DFT results

[ωB97X-D3(BJ)] gas-phase complex formed between WCl5 and (CH3)2NNH2 before protolysis releases HCl and leaves W(CH3N(CH3)NH)Cl4, in the doublet electronic state: ΔS with respect to the free reactants at 298 K and 1 bar = -186.1 J/(mol K), total Hirshfeld charge of the reactant 1 fragment = -0.25 e, net spin population on the first reactant fragment = 0.98
[r2SCAN] Ga2O3 (amorphous), O atom (bonded to 3 Ga; 2.81 Å from the defect) (the higher in shift of 2 such) at interstitial H (charge -1; as H on metal; nearest metals Ga at 1.6 Å, Ga at 2.2 Å, Ga at 2.5 Å, Ga at 2.6 Å and Ga at 3.2 Å) (remark: not checked against measurements; a learned potential made the glass; usually not the lowest form at this charge; includes a lasting rearrangement of the glass; without the cell's charged background, about 0.2 eV higher per unit of positive charge; with the core hole its sign may differ): initial-state oxygen 1s core-electron binding energy minus its mean value in the film without defects = 0.13 eV, initial-state contribution to the O 1s binding energy shift, referenced to the same atom with no defect present = 0.11 eV
[HSE06] Al7ScN8 (Cm), interstitial chromium, ordered compound, μi set to the pure elements (remark: a lower state may be missing; a hybrid suits this metal reservoir poorly; not checked against measurements): formation energy (EF = Eg/2) = 4.57 eV, ground-state defect charge for EF − EV = Eg/2 = 2 e, formation energy at the VBM for charge state +3 = -3.14 eV, formation energy at the VBM for charge state +2 = -0.81 eV, formation energy at the VBM for charge state +1 = 2.46 eV, formation energy at the VBM for charge state 0 = 6.79 eV
[transition-state theory on PBE0-D3(BJ)] gas-phase reaction Cd(NEtMe)2 → CdH(NEtMe) + MeN=CHMe (remark: not checked against measurements): log10 of the HPL rate constant k∞ in s⁻¹ at 200 °C = -5.7, log10 of the HPL rate constant k∞ in s⁻¹ at 300 °C = -2.4, log10 of the HPL rate constant k∞ in s⁻¹ at 400 °C = -0.1
[HSE06-D3//r2SCAN+rVV10] CF4 on a clean silicon (100) surface, p(2×2) reconstruction with asymmetric (buckled) dimers, molecular adsorbate, areal density 0.85 nm⁻² (remark: the same calculation in r2SCAN+rVV10 missed its lab check): E_slab+ads − E_slab − E_ads,free = -0.18 eV
[a collision-limit estimate on ωB97M-V//PBE0-D3(BJ) with Lindemann falloff] the gas-phase reaction BHI2 → BI2 + H (remark: not checked against measurements): log10 of the upper limit to the rate constant in s⁻¹ at 300 °C in 100 Pa of N2 = -26.2
[LAK on r2SCAN geometries] a-InGaZnO4 cooled at a rate of 3 × 10¹² K/s, O atom (bonded to 2 Ga and 1 Zn at 1.87 to 1.92 Å), quenched structure 4, no defects (remark: such values missed their lab check; a learned potential made the glass): oxygen-17 quadrupolar coupling C_Q = 5.24 MHz
[r2SCAN ΔSCF on r2SCAN+rVV10 geometries] amorphous Ta2O5 with a surface OH density of 4.7 nm⁻², surface Ta atom (bonded to 6 O; 2.8 Å below the surface's top heavy atom; one of 3 alike) (remark: its lab check passed, but had no case like this; one small patch, and a learned potential made the glass; the surface is metastable, as it has a lower form; its calibration, in a metal, may not carry over; less sure for a transition metal in a compound): Ta 4f7/2 core ionization energy (vacuum-level reference, calibrated using one measured peak) = 30.89 eV
[ωB97M-V/SMD//B3LYP-D4 with no outer waters and a literature proton hydration energy] aqueous equilibrium [La(H2O)9]³⁺ ⇌ [La(OH)(H2O)7]²⁺ + H2O + H⁺ (remark: this method missed its lab check; the method's mean absolute error on like measurements is 4.1 log units): pK_a at 25 °C = 10.0, ΔG° of reaction at 25 °C = 57.1 kJ/mol
[HISS] beta-Si3N4 (P63/m), Ag on Si's site, net spin 2 μB at charge -1 and 1 μB at charge -2 (remark: such values missed their lab check): vertical luminescence energy for conduction-band electron capture, initial defect charge -1 = 3.75 eV, vertical excitation energy from the defect level to the CBM, initial charge state -2 = 5.04 eV, photon energy of vertical emission on hole capture at charge -2, if radiative = 1.59 eV, Franck-Condon photoionization energy for hole release from charge -1 = 2.87 eV
[rev-vdW-DF2] bare TiN(100) surface, ordered monolayer of the thiol C18H38S (R-SH → RS* + ½ H2, R = octadecyl), coverage 4.48 molecules nm⁻², 2 per surface cell (remark: not checked against measurements): SAM formation energy per molecule vs the unfunctionalized surface and gas-phase precursor (negative if exothermic) = -2.68 eV, grafting energy per unit area from the vapour onto the ungrafted surface (negative = favourable) = -12.0 eV/nm², bare-surface work function Φ0 = 3.19 eV
[rev-vdW-DF2 with spin-orbit coupling] a 3-layer stack of WSe2 in AbA CaC AcA stacking, sites lettered from the bottom, anions in capitals (remark: not checked against measurements): calculated band gap Eg = 1.0 eV
[harmonic transition-state theory on r2SCAN+rVV10//rev-vdW-DF2] the reaction SiIOCH3* → SiOCH3* + I* on Si-terminated NbSi2(10-12) (remark: the same calculation in rev-vdW-DF2 missed its lab check on barriers): log10 of the reverse reaction rate per site in s⁻¹ at unit coverages and 300 °C = 3.4
[LC-ωPBE-D3(BJ)/SMD//B3LYP-D4 with no outer waters] aqueous conversion of [InF3(H2O)4] (pentagonal bipyramidal, singlet) to [InF3(H2O)3] (octahedral, singlet), water in the balanced reaction taken as liquid (remark: not checked against measurements): standard ΔG at 25 °C = -27.9 kJ/mol
[r2SCAN+rVV10] ZnO:Mg (50 cat%), layered hexagonal structure with the layers fixed flat, in-plane lattice fixed to that of wurtzite (0001) at -1% biaxial strain, one Zn24Mg24O48 special quasirandom structure: average Bader charge of Zn = 1.29 e, average Bader charge of Mg = 1.73 e, average Bader charge of O = -1.51 e
[scalar-relativistic ωB97M-V] pair of neutral Fe and Ag atoms in vacuum, b = 0 trajectory on the lowest electronic state found, as a function of relative translational energy (remark: not checked against measurements): internuclear separation at closest approach for E = 1 eV = 1.968 Å, internuclear separation at closest approach for E = 3 eV = 1.826 Å, internuclear separation at closest approach for E = 10 eV = 1.591 Å, internuclear separation at closest approach for E = 30 eV = 1.342 Å, internuclear separation at closest approach for E = 100 eV = 1.059 Å, internuclear separation at closest approach for E = 300 eV = 0.821 Å
[a collision-limit estimate on ωB97M-V//PBE0-D3(BJ)] gas-phase reaction HfF3Cl → HfF2Cl + F (remark: not checked against measurements): upper bound on log10(k∞/s⁻¹) at 200 °C = -55.7, upper bound on log10(k∞/s⁻¹) at 300 °C = -43.0, upper bound on log10(k∞/s⁻¹) at 400 °C = -34.0
[r2SCAN+rVV10] La-doped polar orthorhombic ZrO2 (Pca2₁) with La on 12.5% of cation sites and charge-compensating vacancies on 3.12% of O sites, zero external stress, random alloy modelled by one Zr28La4O62 SQS (remark: not checked against measurements; the polar phase is strongly distorted): Hill-averaged bulk modulus = 193 GPa, Hill-averaged shear modulus = 82 GPa
[LAK + Boltzmann transport with a constant mean free path] BaRu3Sn6 (Cmcm), r2SCAN structure, axes c < a < b (remark: the same calculation in r2SCAN missed its lab check; so anisotropic that a polycrystal's value can lie far from the mean): nH(295 K) from the magnitude of the mean Hall coefficient = 0.926 ×10²² cm⁻³, ratio of Hall mobility to mean free path (in nm) at 295 K = 1.83 cm2/V·s
[r2SCAN+rVV10 on rescaled rev-vdW-DF2 geometries] outward diffusion of F at the Al/Rh-terminated RhAl(110) surface, 1.3 F atoms/nm², from its most stable site 2.15 to 4.3 Å deep to that on the surface (remark: not checked against measurements): overall energy barrier without zero-point correction = 0.41 eV
[r2SCAN] zinc monoselenide, hydrogen substitutional on selenium: net atomic charge of H from Bader analysis, defect charge state +1 = -0.44 e, net atomic charge of H from Bader analysis, defect charge state -1 = -0.45 e
[rev-vdW-DF2] an adlayer of NO on Si-terminated IrSi(011) (axes b < a < c), 1.57 nm² cell (remark: the surface itself rearranges): work function of the adsorbate-covered surface at 6.4 per nm² = 6.21 eV, Δq_Bader per adsorbate (mean, negative for electron gain) at 6.4 nm⁻² = -1.32 e, work function of the adsorbate-covered surface at 7.6 per nm² = 6.29 eV, Δq_Bader per adsorbate (mean, negative for electron gain) at 7.6 nm⁻² = -1.26 e
[r2SCAN + a Boltzmann size-effect model] Cu3Au-type Ir3Zr, (001) single crystal, transport along [100], fully diffuse surface scattering (p = 0) (remark: not checked against measurements; its bulk resistivity comes from a calculation that missed its lab check): 295 K resistivity of a square nanowire, 5 nm × 5 nm cross-section = 26.6 μΩ-cm, 295 K resistivity of a square nanowire, 10 nm × 10 nm cross-section = 17.9 μΩ-cm, 295 K resistivity of a square nanowire, 20 nm × 20 nm cross-section = 13.4 μΩ-cm
[r2SCAN+SOC + Boltzmann transport with a constant relaxation time] D022-Ga3Ti, relaxed using the r2SCAN functional (remark: the same calculation in r2SCAN missed its lab check on Hall coefficients for a constant mean free path; a component's sign depends on the scattering that is assumed): ordinary low-field Hall coefficient RH for B ∥ a at 295 K (negative for electrons) = -0.598 ×10⁻¹⁰ m³/C, low-field ordinary Hall coefficient RH at 295 K for B ∥ c = 1.06 ×10⁻¹⁰ m³/C, direction-averaged ordinary low-field Hall coefficient RH at 295 K (negative for electrons) = -0.046 ×10⁻¹⁰ m³/C